Computed values

SevenNet-l3i5 (machine-learned potential) run on La2PtAs (Cmcm), (001) surface, 8.7 Å film finished: γ_surf = 0.8 J m⁻²